First-principles data

reaction Mo(PhEt)2* → Mo(PhEt)* + PhEt* on Mo(110), PhEt: ethylbenzene by harmonic transition-state theory on optB88-vdW//rev-vdW-DF2 (remark: the same calculation in rev-vdW-DF2 missed its lab check on barriers; the path may rise further; only an estimate, as no saddle converged) -> log10 of the forward rate constant in s⁻¹ at 200 °C 1.4, log10 of the forward rate constant in s⁻¹ at 300 °C 3.3, log10 of the forward rate constant in s⁻¹ at 400 °C 4.6, log10 of the backward rate constant in site⁻¹ s⁻¹ at 300 °C and unit coverages -25.6, log10 of the probability of reaction per surface impingement from the gas at 300 °C 0.0
cyclo[CCHCHCHCH]_ad + O_ad → cyclo[CCCHCHCH]_ad + OH_ad on the (10-11) surface of Ru by harmonic transition-state theory on RPBE//rev-vdW-DF2 -> log10(kf/s⁻¹) at 200 °C, per site at unit coverages -2.8, log10(kf/s⁻¹) at 300 °C, per site at unit coverages 0.0, log10(kf/s⁻¹) at 400 °C, per site at unit coverages 2.0, log10 of the backward rate constant in site⁻¹ s⁻¹ at 300 °C and unit coverages 4.3
SiF3CH3(a) → SiF2CH3(a) + F(a) on the Ir(111) facet by harmonic transition-state theory on optB88-vdW//rev-vdW-DF2 (remark: the same calculation in rev-vdW-DF2 missed its lab check on barriers) -> log10 of the forward rate constant in s⁻¹ at 200 °C 0.1, log10 of the forward rate constant in s⁻¹ at 300 °C 2.2, log10 of the forward rate constant in s⁻¹ at 400 °C 3.6, log10 of the backward rate constant in site⁻¹ s⁻¹ at 300 °C and unit coverages 9.0, log10 of the probability of reaction per surface impingement from the gas at 300 °C -10.0
reaction cyclo[CH(SiH2)CHCHCHCH]* → (Cp)* + SiH2* on Ni/Si-terminated NiSi(111) by harmonic transition-state theory on r2SCAN+rVV10//rev-vdW-DF2 (remark: the same calculation in rev-vdW-DF2 missed its lab check on barriers; further bonds break past the saddle) -> log10 of the forward rate constant in s⁻¹ at 200 °C 8.9, log10 of the forward rate constant in s⁻¹ at 300 °C 9.7, log10 of the forward rate constant in s⁻¹ at 400 °C 10.2, log10 of the backward rate constant in site⁻¹ s⁻¹ at 300 °C and unit coverages 5.8
elementary step CCHCHCHC* → CHCHCHC* + C* over Rh(111) in the presence of 6.0 preadsorbed O* per nm², 1.01 nm² surface supercell by harmonic transition-state theory on RPBE//rev-vdW-DF2 -> log10 of the forward rate constant in s⁻¹ at 200 °C -10.1, log10 of the forward rate constant in s⁻¹ at 300 °C -6.1, log10 of the forward rate constant in s⁻¹ at 400 °C -3.4, log10 of the backward rate constant in site⁻¹ s⁻¹ at 300 °C and unit coverages 4.8
splitting of adsorbed SiCl2 into adsorbed SiCl and one chlorine adatom on the silicon-terminated (10-11) plane of hexagonal MoSi2 by harmonic transition-state theory on RPBE//rev-vdW-DF2 (remark: the saddle has no imaginary mode on a rigid slab; the surface itself rearranges) -> log10 of the forward rate constant in s⁻¹ at 200 °C 6.6, log10 of the forward rate constant in s⁻¹ at 300 °C 7.6, log10 of the forward rate constant in s⁻¹ at 400 °C 8.2, log10 of the backward rate constant in site⁻¹ s⁻¹ at 300 °C and unit coverages 4.6, log10 of the probability of reaction per surface impingement from the gas at 300 °C 0.0